Calculated properties

* SrCu2O2 [Fddd], Se substituting for Cu, 1 in 12: r2SCAN total spin magnetic moment of the cell 1.002 μ_B, maximum spin magnetic moment on a single atom 0.259 μ_B
* MgCoO3 [R-3, No. 148], N on the O site (N(O)), 1 in 24: r2SCAN+rVV10 total spin magnetic moment of the cell 7 μ_B, maximum spin magnetic moment on a single atom 0.920 μ_B
* LiHfPtAl [F-43m, No. 216], Cd on the Al site (Cd(Al)), 1 in 8: PBEsol (remark: doubtful: the moment doesn't fit the electron count, so bands are partly filled on this k-mesh) total spin magnetic moment of the cell 0.812 μ_B, maximum spin magnetic moment on a single atom 0.055 μ_B
* shcherbinaite (vanadium(V) oxide), Y on the vanadium site (Y(V)), 1 in 8: r2SCAN total spin magnetic moment of the cell 2 μ_B, maximum spin magnetic moment on a single atom 1.321 μ_B
* wolframite-type ScNbO4 [P2/c], Na substituting for Nb, 1 in 4: r2SCAN total spin magnetic moment of the cell 4 μ_B, maximum spin magnetic moment on a single atom 0.803 μ_B
* Cd5ZnTe6 [R3, No. 146], Sb on the Te site (Sb(Te)) (site 3 of 4), 1 in 12: B3LYP (remark: doubtful) total spin magnetic moment of the cell 0.000 μ_B, maximum spin magnetic moment on a single atom 0.000 μ_B
* B-tantala [C2/c, No. 15], Ga on the Ta site (Ga(Ta)), 8.33% Ga: PBEsol (remark: doubtful: the moment doesn't fit the electron count, so bands are partly filled on this k-mesh) total spin magnetic moment of the cell 1.896 μ_B, maximum spin magnetic moment on a single atom 0.636 μ_B
* sodium hydrogen difluoride [R-3m, No. 166], Pb on the Na site (Pb(Na)), 1 in 8: r2SCAN total spin magnetic moment of the cell 1 μ_B, maximum spin magnetic moment on a single atom 0.302 μ_B
* HP2-silicon disulfide [P2_1/c, No. 14], Ir on the Si site (Ir(Si)) (site 1 of 3), 1 in 12: optB88-vdW total spin magnetic moment of the cell 1.001 μ_B, maximum spin magnetic moment on a single atom 0.422 μ_B
* gallium(III) nitride [P4_2/mnm, No. 136], neutral vacant Ga site (Va(Ga)), 32-atom cell: PBEsol total spin magnetic moment of the cell 3 μ_B, maximum spin magnetic moment on a single atom 0.495 μ_B
* zircon lutetium orthovanadate, Ta on the Lu site (Ta(Lu)), 1 in 6: r2SCAN+rVV10 total spin magnetic moment of the cell 2 μ_B, maximum spin magnetic moment on a single atom 0.646 μ_B
* CoCuO3 [R-3], Fe substituting for Co, 1 in 8: HSE06 (remark: doubtful: the cells may be in different spin or electronic states, so their differences needn't come from the stated change) total spin magnetic moment of the cell 17 μ_B
* Y6NiSb2 [P-62m, No. 189], neutral vacant Y site (Va(Y)) (11-fold site), 27-atom cell: HISS (remark: doubtful) total spin magnetic moment of the cell 9.791 μ_B
* Cs3KAu2P2 [Pm, No. 6], neutral vacant Au site (Va(Au)), 32-atom cell: r2SCAN (remark: doubtful: the moment doesn't fit the electron count, so bands are partly filled on this k-mesh) total spin magnetic moment of the cell 0.813 μ_B, maximum spin magnetic moment on a single atom 0.149 μ_B
* Mg3BN3 [P63/mmc], Fe substituting for B, 1 in 8: r2SCAN total spin magnetic moment of the cell 1 μ_B, maximum spin magnetic moment on a single atom 0.135 μ_B
* rhombohedral BiFeO3 [R3c], Si substituting for Fe, 1 in 6: r2SCAN+rVV10 total spin magnetic moment of the cell 4 μ_B, maximum spin magnetic moment on a single atom 3.882 μ_B